reaction Ru(cyclo[C(CH2CH3)CCHCHCH])(dmpd)* → Ru(dmpd)* + cyclo[C(CH2CH3)CCHCHCH]* on Ru(10-15), dmpd: 2,4-dimethylpentadienyl by rev-vdW-DF2 (remark: this method puts whole depositions too far uphill) -> reaction energy relative to isolated adsorbed species, without coadsorbate interactions -0.47 eV
AlH2(N(CH3)3)* decomposition to AlH2* and N(CH3)3* over Cu(111) by RPBE//rev-vdW-DF2 (remark: this method puts whole depositions too far uphill) -> reaction energy relative to isolated adsorbed species, without coadsorbate interactions 0.66 eV
dissociation of adsorbed CH3NH into adsorbed CH3N and H on the Ni/Si-terminated NiSi(111) surface by optB88-vdW//rev-vdW-DF2 (remark: not checked against measurements) -> reaction energy relative to isolated adsorbed species, without coadsorbate interactions -0.32 eV
dissociation of cyclo[CH2CHCHCHCHCHCHCH]* into cyclo[CCHCH2CHCHCHCHCH]* and H* on the Al-terminated (001) slab of θ-CuAl2 by RPBE//rev-vdW-DF2 (remark: not checked against measurements) -> reaction energy relative to isolated adsorbed species, without coadsorbate interactions 0.46 eV